First-principles data

Task: estimate the TASK result for O vacancy in the vicinity of the a-InGaZnO4/a-SiO2 interface (model no. 2) (layer: amorphous SiO2, distance from interface 2: 4.4 Å, bonded atoms: 2 Si) (remark: one site in one model; one charge is only metastable; the same calculation in HSE06 missed its lab check).
Answer: ε(+1/0) − E_VBM, a-InGaZnO4 -0.20 eV

Task: estimate the TASK result for H_i point defect near the interface of a-Al2O3 on a-InGaZnO4 (distance to interface 1 = 4.5 Å, in a-InGaZnO4, CN(O) = 1 at q = +1, CN(Ga) = 1 at q = -1) (remark: one site in one model; the glass itself may hold the carrier; its depth differs with its charge; the same calculation in HSE06 missed its lab check).
Answer: ε(+1/-1) − E_VBM, a-InGaZnO4 2.36 eV